Crystal; Space group; Method; Result
Cm; Fm-3m; r2SCAN meta-GGA; ⟨V_Bader⟩(Cm) 31.2 Å³
Li2In2Se3S; C2; r2SCAN+rVV10; "mean Li Bader volume 3.7 Å³; mean In Bader volume 20.5 Å³; mean Se Bader volume 38.7 Å³; mean S Bader volume 35.1 Å³"
Ba2Au3P; Pmm2; r2SCAN meta-GGA; "mean Ba Bader volume 26.3 Å³; mean Au Bader volume 28.7 Å³; mean P Bader volume 24.9 Å³"
CsSb2O4(PO4); C2/m; r2SCAN meta-GGA; "mean Cs Bader volume 36.6 Å³; mean Sb Bader volume 8.8 Å³; mean P Bader volume 2.7 Å³; mean O Bader volume 15.7 Å³"
TlSH; Cmcm; r2SCAN meta-GGA; "mean Tl Bader volume 31.2 Å³; mean H Bader volume 6.6 Å³; mean S Bader volume 29.1 Å³"
PtGeSi; P21/c; r2SCAN meta-GGA; "mean Pt Bader volume 22.7 Å³; mean Ge Bader volume 17.1 Å³; mean Si Bader volume 13.1 Å³"
CeMo2O8; P-3m1; r2SCAN+rVV10; "mean Ce Bader volume 16.2 Å³; mean Mo Bader volume 10.8 Å³; mean O Bader volume 15.9 Å³"
Cs2Hg3Ge2S8; P-1; r2SCAN+rVV10; "mean Cs Bader volume 38.0 Å³; mean Hg Bader volume 25.1 Å³; mean Ge Bader volume 12.6 Å³; mean S Bader volume 30.0 Å³"
SrPd4Al8; I4/mmm; r2SCAN meta-GGA; "mean Sr Bader volume 17.1 Å³; mean Pd Bader volume 25.1 Å³; mean Al Bader volume 12.2 Å³"
Sc6PtAs2S3; C2/m; r2SCAN meta-GGA; "mean Sc Bader volume 10.8 Å³; mean Pt Bader volume 30.3 Å³; mean As Bader volume 28.7 Å³; mean S Bader volume 25.8 Å³"
Ti2VO4; Fdd2; r2SCAN+U; "mean Ti Bader volume 8.4 Å³; mean V Bader volume 8.9 Å³; mean O Bader volume 12.2 Å³"
La11In6Ge4; I4/mmm; r2SCAN meta-GGA; "mean La Bader volume 25.8 Å³; mean In Bader volume 35.3 Å³; mean Ge Bader volume 35.1 Å³"